HfO2 [Pca21], (010) surface, 5.1 Å film; LDA (remark: doubtful: it includes the strain energy of another functional's geometry); surface energy per unit area 1.9 J/m2
rock-salt scandium monosulphide (110) surface [Fm-3m], 7.3 Å thin film; r2SCAN; surface energy per unit area 1.1 J/m2
orthorhombic GeSiTi (110) surface [F222], 8.5 Å thin film; RPBE (remark: doubtful: it includes the strain energy of another functional's geometry); surface energy per unit area 1.7 J/m2
monoclinic AlCu3 (010) surface [P21/m], 5.4 Å thin film; PBE+D3 (remark: doubtful: it includes the strain energy of another functional's geometry); surface energy per unit area 2.1 J/m2
In3AlP4 [P3m1], (11-20) surface, 6.1 Å film; PBEsol; surface energy per unit area 0.7 J/m2
HfTa4C5 [C2/m], (100) surface, 18.3 Å film; PET-MAD-S 1.6 (machine-learned potential); surface energy per unit area 3.7 J/m2
trigonal CdMgO3Zn (11-20) surface [P3m1], 6.6 Å thin film; MACE-MPA-0 (machine-learned potential); surface energy per unit area 0.9 J/m2
Bi2Te3-type indium sesquitelluride (11-20) surface, 8.6 Å thin film; PET-OMAD-S (machine-learned potential); surface energy per unit area 0.4 J/m2
elpasolite Cl6Cs2KSc (110) surface, 15.7 Å thin film; PET-OMat-S (machine-learned potential); surface energy per unit area 0.2 J/m2
α-germanium(II) telluride (11-20) surface, 10.6 Å thin film; PBE; surface energy per unit area 0.3 J/m2
hexagonal close-packed elemental ruthenium (0001) surface, 10.7 Å thin film; PET-MAD-S 1.6 (machine-learned potential); surface energy per unit area 2.7 J/m2
tetragonal dicobalt boride (Co2B) [I4/mcm], (101) face, 6.4 Å thin film; MACE-MPA-0 (machine-learned potential); surface energy per unit area 2.7 J/m2
orthorhombic Al2NiPt (110) surface [Pmmm], 6.4 Å thin film; r2SCAN (remark: doubtful: it includes the strain energy of another functional's geometry); surface energy per unit area 1.5 J/m2
cubic elemental iron (Fe) [Fm-3m], (111) face, 9.8 Å thin film; WC (remark: doubtful); surface energy per unit area 3.1 J/m2 [experimental value: Fe (bcc, Im-3m): mean surface energy 2.1 J/m²]
monoclinic AsGaIn2Sb2 (010) surface [Cm], 9.0 Å thin film; MACE-MPA-0 (machine-learned potential); surface energy per unit area 0.4 J/m2
α-plumbous fluoride (010) surface [Pnma], 5.8 Å thin film; PET-MAD-S 1.6 (machine-learned potential); surface energy per unit area 0.4 J/m2
Zn3SSeTe [P3m1], (11-20) surface, 4.0 Å film; PBEsol; surface energy per unit area 0.3 J/m2
RhCo [R-3m], (11-20) surface, 6.5 Å film; PET-OMat-S (machine-learned potential); surface energy per unit area 2.3 J/m2
rhombohedral copper chromium diselenide (CuCrSe2) [R3m], (11-20) face, 5.5 Å thin film; PBE (remark: doubtful: it includes the strain energy of another functional's geometry); surface energy per unit area 0.5 J/m2
marshite (copper monoiodide), (110) face, 4.2 Å thin film; PBEsol; surface energy per unit area 0.2 J/m2
H4NBr [P-43m], (110) surface, 5.6 Å film; PBE+D3; surface energy per unit area 0.3 J/m2
trigonal niobium hemicarbide (Nb2C) [P-3m1], (11-20) face, 6.2 Å thin film; PBEsol; surface energy per unit area 3.4 J/m2
wurtzite zinc telluride (10-10) surface, 11.3 Å thin film; RPBE+D3 (remark: doubtful: it includes the strain energy of another functional's geometry); surface energy per unit area 0.3 J/m2 [experimental value: ZnTe (F-43m): surface energy 0.56 J/m² ((110) face, fracture energy, fracture experiments)]
orthorhombic GeSc2SeTe3 (100) surface [Imm2], 8.6 Å thin film; PET-MAD-S 1.6 (machine-learned potential); surface energy per unit area 0.2 J/m2
fluorite cadmium difluoride (111) surface, 6.2 Å thin film; rVV10 (remark: doubtful: it includes the strain energy of another functional's geometry); surface energy per unit area 0.5 J/m2
orthorhombic ZnGeN2 [Pna21], (100) surface, 13.8 Å film; MACE-MPA-0 (machine-learned potential); surface energy per unit area 1.5 J/m2
orthorhombic ordered Ge0.5Si0.5O2 (010) surface [Cmmm], 15.3 Å thin film; PBEsol; surface energy per unit area 1.2 J/m2
orthorhombic zirconium(IV) oxide (ZrO2) [Pca21], (100) face, 8.0 Å thin film; PBE; surface energy per unit area 1.1 J/m2 [experimental value: ZrO2 (monoclinic, P21/c): mean surface energy 3.4 J/m² (surface enthalpy, anhydrous surface, averaged over facets, calorimetry on nanoparticles)]
monoclinic ordered Hf0.5Zr0.5O2 (100) surface [P21], 5.1 Å thin film; MACE-MPA-0 (machine-learned potential); surface energy per unit area 1.2 J/m2
delta-tungsten mononitride (11-20) surface, 7.2 Å thin film; PBE; surface energy per unit area 1.8 J/m2
trigonal ClMg2P (11-20) surface [P3m1], 5.9 Å thin film; TPSS (remark: doubtful: it includes the strain energy of another functional's geometry); surface energy per unit area 0.7 J/m2
trigonal ordered MgS0.5Se0.5 (11-20) surface [P3m1], 6.2 Å thin film; PBE; surface energy per unit area 0.5 J/m2